First-principles data

## NiAl (CsCl prototype), Σ3 (112)[11̄0] symmetric tilt GB, N interstitial, solute concentration at the boundary of 1 atom/0.80 nm²
r2SCAN results
remark: not checked against measurements
lowest segregation energy relative to an interstitial site in bulk NiAl (negative = favored): -0.69 eV